{"compound": "lanthanum iron platinum nitride La2FePtN", "space_group": "#123", "method": "r2SCAN", "theoretical band gap [eV]": 0.00}
{"compound": "potassium strontium niobium fluoride K2SrNb6F18", "space_group": "#148", "method": "r2SCAN", "quadrupole coupling size (Sr) [MHz]": 0.673, "highest NQR line (Sr) [MHz]": 0.112, "field gradient Vzz (Nb) [×10²¹ V/m²]": -17.4, "field gradient's asymmetry (Nb)": 0.07, "quadrupole coupling size (Nb) [MHz]": 135, "highest NQR line (Nb) [MHz]": 22.5}